First-principles data

Formula & Case & Method & Remark & Proportion of Li 2s character in the extra electron's orbital at the rearranged anion geometry [%] & Proportion of H 1s character in the extra electron's orbital at the rearranged anion geometry [%] & Portion of the attached electron's MO in the rearranged anion not spanned by the occupied free-atom shells [%] & Excess-electron orbital RMS radius, rearranged anion [Å] \\
\hline
gaseous [LiH]2 & name: lithium hydride dimer & ωB97M-V//ωB97X-D3(BJ) & the ion is at best metastable & 76 & 6 & 18 & 3.2 \\